Calculated properties

When InGa3Al2As6 (P3m1) (under biaxial strain of -1% in the (11-20) plane) is calculated with r²SCAN, the hole eff. mass (directional harmonic avg.) is 0.232 m₀, the total energy per atom referenced to zero strain is 2.334 meV per atom and the mean in-plane stress σ∥ (positive = tensile) is -1.544 GPa. We ran GGA-PBE on SiO2 (Fddd) (uniaxial strain ε = +0.5% along [100]) and found that its hole eff. mass (directional harmonic avg.) is 2.362 m₀, its total energy per atom referenced to zero strain is 0.172 meV per atom and its σ (uniaxial, tension positive) is 0.519 GPa.